First-principles data

| Formula | Space group | System | Theory | Calculated electronic band gap [eV] | experiment |
|---|---|---|---|---|---|
| Sb2Te3 (antimony tritelluride) | R-3m | - | WC | 0.0 | band gap = 0.3 eV (tetradymite, 298 K) |
| B2 TiRu | Pm-3m | uniaxial [110] strain of +2.4% | PW91 | 0.0 | unstrained TiRu (B2, Pm-3m): band gap = 0 eV (a metal, no gap) |
| ScGaAl2N4 | P-42m | at a pressure of 15 GPa | LDA | 3.1 | - |
| LiInW2O8 (lithium indium tungstate) | C2/c | strained +3% in shear between [100] and [010] | HSE06@PBE | 4.9 | - |
| IrNiGe2 | Pmn21 | -1% biaxial strain in the (001) plane | PBEsol | 0.0 | - |
| Al3As2Sb | I-4m2 | uniaxial [001] strain of -0.75% | PBE+D3(BJ) | 1.3 | - |
| ordered Si0.5Ge0.5 | P-6m2 | uniaxial [11-20] strain of -0.8% | HSEsol | 0.6 | Si0.5Ge0.5 (alloy, amorphous): optical gap = 1.45 eV (film, hydrogenated a-Si,Ge:H, about 50 at.% Ge, glow discharge, Tauc plot) |
| MoCoAl10 | R-3 | uniaxial [1-100] strain of -0.5% | LDA | 0.0 | - |
| VNbSe4 | P21/c | - | PBEsol | 0.0 | - |
| TiNi2AuZn2 | P4mm | -2.4% equibiaxial strain in (100) | WC | 0.0 | - |
| HfNiSi2 | Pmm2 | at a pressure of 10 GPa | PBE | 0.0 | - |
| CuCl (cuprous chloride) | I41/amd | - | PBEsol | 1.4 | CuCl (γ, F-43m): band gap = 3.39 eV |